Crystal  Case  Functional  Remark  Energy change on adsorption of the intact molecule (negative if bound) [eV]
bare Mo(110)  tetrakis(dimethylamido)hafnium adsorbed on a full inhibitor layer of butanal (bound by butanal → C4H7O* + ½ H2; 5.9 per nm²), less one molecule per cell,, 1.54 nm² cell  rev-vdW-DF2//r²SCAN+rVV10  not checked against measurements  -0.63
amorphous Si₃N₄ surface with 4.3 NH₂ nm⁻² and 4.3 NH nm⁻²  HfI4 adsorbed on a full inhibitor layer of butanal (bound by butanal → C4H8O*; 0.9 per nm²), 1.16 nm² cell  r²SCAN+rVV10  not checked against measurements; one patch of a glass that a learned potential made; the slab has a lower form  -1.76